Formula  Symmetry  Case  Functional  Remark  Result
β-gallium oxide  #12  complex of a carbon atom occupying an oxygen lattice site and a zinc atom occupying a gallium lattice site (C(O)–Zn(Ga)), ground-state configuration in each charge state  HSE06  the supercell may bias an open shell's anisotropy; not checked against measurements  slope of the defect formation energy versus biaxial strain in the (001) plane (tensile positive) for charge state 0 -217 meV/%; formation energy change per unit tensile strain under [100] uniaxial stress, defect charge 0 -114 meV/%
gas-phase proton-transfer reaction Mo(OH)3Cl2 + H2O → Mo(OH)4Cl + HCl  -  -  CCSD(T)//ωB97X-D3(BJ)  the same calculation in ωB97M-V missed its lab check on transition metals' reaction enthalpies  molar reaction enthalpy Δ_rH at T = 298 K 11.8 kJ/mol